{"formula": "aqueous cleavage of the Si-O bond of Si(OH)2F-OH by HF2⁻ with NH4⁺", "case": "3 further explicit waters, etchant at 1 mol/L, its parts already together, associative path", "xc": "ωB97M-V/SMD//B3LYP-D4", "remark": "this method missed its lab check", "electronic energy of the product complex relative to the separated reactants [kJ/mol]": -86.3}
{"formula": "the aqueous cleavage of the Si-N bond of Si(NH2)3-NH2 (a cluster model of silicon nitride) by F⁻", "case": "2 further explicit waters, etchant at 1 mol/L, associative path", "xc": "ωB97M-V/SMD//B3LYP-D4", "remark": "this method missed its lab check", "electronic energy of the product complex relative to the separated reactants [kJ/mol]": -72.5}